Calculated properties

Task: estimate the r2SCAN+rVV10 result for RbYTi$_2$O$_6$ (rubidium yttrium titanium oxide) (P4/mmm, No. 123).
Answer: net spin moment 0.0 μ_B/atom

Q: What does r2SCAN+rVV10 give for ScZr$_3$C$_3$ (scandium zirconium carbide) (Cm, No. 8)?
A: The net spin moment is 0.0 μ_B/atom.

Task: estimate the DFT (r2SCAN) result for ordered In$_{0.25}$Al$_{0.75}$P (I-42m, No. 121).
Answer: net spin moment 0.0 μ_B/atom

Task: estimate the DFT (r2SCAN) result for LiNiSn (P-62m).
Answer: net spin moment 0.1 μ_B/atom